Simulation summary

Calculations on an O atom (bonded to 1 In, 1 Ga and 1 Zn; 3.52 Å from the defect) at interstitial H (charge -1; as a hydroxyl; nearest metals Zn at 2.6 Å, Zn at 2.7 Å, In at 2.7 Å, In at 2.9 Å and Zn at 3.4 Å) in InGaZnO4 (amorphous) with LAK on r2SCAN geometries (remark: such values missed their lab check; a learned potential made the glass; it may ionize in a larger cell; metals trap two of the electrons, and in HSE06 such forms are almost never as stable as charge +1) yield an electric quadrupole coupling constant C_Q of the O-17 nucleus of 4.37 MHz.